First-principles data

compound & space group & case & functional & remark & result \\
\hline
Fe1 Ni7 Pt4 & P$\bar{1}$ & - & r²SCAN+rVV10 & doubtful: it includes the strain energy of another functional's geometry & ΔE$_{f}$ -0.13 eV atom⁻¹ \\
Bi2 Sb2 Te3 (11$\bar{2}$0) surface & R$\bar{3}$m & 8.7 Å thick film & HSE06 & - & theoretical minimum direct band gap 0.585 eV \\
Bi1 Ca1 Rh1 (010) surface & Pnma & 7.0 Å thick film & r2SCAN & - & vacuum work function 3.66 eV \\
B2 Cr2 Ni1 & Immm & nickel-site platinum, substituted fraction x = 1/7 & r2SCAN & - & mean density of states in a window of roughly ±0.4 eV centred on E$_{F}$ 0.609 states/eV per atom \\
Hg1 Se2 Te1 & C2/m & - & LDA & - & theoretical minimum direct band gap 0.469 eV \\
S2 Sc2 Te1 (010) surface & Immm & 10.1 Å thick film & r2SCAN & - & electron affinity (EA) 4.16 eV \\
Hf1 Se4 V1 & P2$_{1}$/m & freestanding sheet, 2-layer & r²SCAN+D3(BJ) & - & mean NN distance 2.546 angstrom; distance between the outermost atomic planes 9.455 angstrom; mean layer spacing 6.183 angstrom \\
Cd1 Li1 P1 Se4 (100) surface & I$\bar{4}$ & 9.3 Å thick film & HISS+SOC & - & theoretical minimum direct band gap 3.404 eV \\
Br1 K1 O3 (11$\bar{2}$0) surface & R3m & 5.9 Å thick film & PBEsol & - & ionization potential (IP) 6.68 eV \\
Hf2C & Fd-3m & Nb substituting for Hf, 1 in 32 & BLYP & - & theoretical gap between the highest occupied and lowest unoccupied levels 0.000 eV \\
Al2 B2 Ga1 N5 & Imm2 & gallium-site silicon, substituted fraction x = 1/5 & r2SCAN & doubtful: the cells may differ in a second way, such as a distortion that only some of them made, so their differences needn't come from the stated change & theoretical widest DOS gap near the Fermi level E$_{F}$ 3.293 eV \\
Hg3 S1 Se1 Te1 & Imm2 & sulfur-site arsenic, substituted fraction x = 1/5 & r2SCAN & - & lattice parameter a 4.421 angstrom; unit cell dimension b 4.416 angstrom; unit cell dimension c 18.63 angstrom; mean distance between the dopant and its 4 nearest neighbours 2.578 angstrom; volumetric strain based on volume per atom 0.270 % \\
PbS$_{2}$ (lead(IV) sulfide) & Pa$\bar{3}$ & lead-site indium, substituted fraction x = 1/16 & r2SCAN & - & lattice parameter a 6.899 angstrom; mean distance between the dopant and its 6 nearest neighbours 2.786 angstrom; volumetric strain based on volume per atom -1.246 % \\
C3 Nb4 Ta1 V1 & P3m1 & carbon-site oxygen (next to 3 Nb and 3 V), substituted fraction x = 1/12 & r2SCAN & - & substitutional energy -2.27 eV \\
Al2 Cu5 (0001) surface & R$\bar{3}$m & 14.3 Å thick film & r2SCAN & - & mean density of states in a window of roughly ±0.2 eV centred on E$_{F}$ 0.354 states/eV per atom \\
Sc$_{2}$C (discandium carbide) & P$\bar{3}$m1 & carbon-site oxygen, substituted fraction x = 1/9 & r2SCAN & - & mean density of states in a window of roughly ±0.4 eV centred on E$_{F}$ 0.780 states/eV per atom \\
Hf1 O7 Sc2 Si1 & Cm & neutral vacant oxygen site (site 5 of 5), 44-site supercell, all Δμ = 0 relative to the elemental phases & PBEsol & - & formation energy E$_{f}$ 6.40 eV \\
ordered In$_{0.25}$Al$_{0.75}$P$_{0.5}$Sb$_{0.5}$ (11$\bar{2}$0) surface & P3m1 & 8.3 Å thick film & HSE06 & - & ionization potential (IP) 5.49 eV \\
TaFePt2 & I4/mmm & - & rev-vdW-DF2 & - & net magnetic moment μ 0.53 Bohr magnetons per atom \\
Ni6ZnSn & P-6m2 & neutral Zn-on-Ni antisite (site 1 of 2), 24-atom cell, from the pure elements & PBEsol & - & formation energy E$_{f}$ -0.30 eV \\
Ag2 Se4 Ti1 Zn1 & C2 & - & r2SCAN & doubtful & harmonic average of the effective mass of holes over crystal directions 0.939 mₑ \\
Bi1 O6 Pb2 Ru1 (001) surface & P2$_{1}$/c & 16.6 Å thick film & r2SCAN & not the ground state & surface formation energy 0.49 J/m² \\
Hf3SSe3Te2 & P3m1 & Sb substituting for S, 1 in 4 & PET-OMat-S (machine-learned potential) & doubtful: it includes the strain energy of another functional's geometry & substitutional energy 2.82 eV \\
Au8Sn2SiGeSb4 & C2/m & - & PBEsol & - & mean density of states in a window of roughly ±0.4 eV centred on E$_{F}$ 0.415 states/eV per atom; Γ-point frequency of the computational cell's topmost phonon branch 226.8 cm-1 \\